Calculated properties

the aqueous cleavage of the Mo-O bond of MoO2(OH)-OMoO2OH (a cluster model of MoO3) by OH⁻, no further explicit waters, etchant at 1 mol/L, hydrolysis by r2SCAN-D4/SMD//B3LYP-D4 (remark: this method missed its lab check; the metal has fewer neighbors than in many solids, so may react far more easily than its film; the metal may hold too few waters; with so few waters the barrier may be far off; ωB97M-V's barriers on metals are below measured ones; forms with a further bridge, which can be much lower, were left out) → Gibbs energy of activation at 25 °C taken as the largest increase from the reactants or any preceding minimum 21.8 kJ mol⁻¹, log₁₀(k_TST/s⁻¹) per bond (25 °C, [etchant] = 1 M) 9.0